{"formula": "Cu2ScAlO4", "sg": "P2/m", "xc": "GGA-PBE", "computed E_g (direct) [eV]": 2.046}
{"formula": "cubic tin telluride", "case": "(0001)-plane biaxial strain: +2.25%, cell clamped out of plane", "xc": "GGA-PBE", "total energy per atom referenced to zero strain [meV atom⁻¹]": 7.711, "mean in-plane stress σ_∥ (positive = tensile) [GPa]": 1.673}